PBEsol ΔSCF on r2SCAN+rVV10 geometries predicts that a surface Mo atom (bonded to 10 Mo, and to O of the adsorbate; 0.1 Å above the adsorbate-free surface's top heavy atom) beside the adsorbed product of the step CoCp(CO)2 → Co(C5H5)(CO)* + CO* on bare Mo(110) (coverage 0.89 per nm²) (remark: its lab check passed, but had no case like this; the product may have lower forms) has a BE(Mo 3d5/2) relative to the Fermi edge with single-line experimental calibration of 227.85 eV and a Mo 3d5/2 core-level shift with respect to the substrate line of -0.04 eV.